Computed values

With r2SCAN meta-GGA, we obtain for Re2RuRh2 [R3m] an E_form of -0.1 eV per atom. With r2SCAN meta-GGA, we obtain for SmMnCoSiC [Amm2] a bulk modulus K of 143 GPa. With r2SCAN+rVV10, we obtain for half-Heusler TiPdSn [F-43m] a V/N of 19 Å3/atom. With r2SCAN+rVV10, we obtain for Tl4BaTe3 [P4/ncc] an E_form of -0.8 eV per atom.